Computed values

When Ca$_2$Pd$_3$AgSn$_4$ (space group P$\bar{4}$m2, #115) is calculated with r2SCAN, the number of 5p electrons per tin atom in filled states is 3.1 and the tin 5p band centre (filled states only, Fermi level at zero) is -2.82 eV.
When Na$_2$NdDyS$_4$ (space group P2/m, #10) is calculated with r2SCAN, the hole effective mass at 8° from the normal to the bc plane is 1.3 m₀, the m$_h$* along b is 1.3 m₀ and the effective mass of holes at 8° to the c-axis is 1.4 m₀.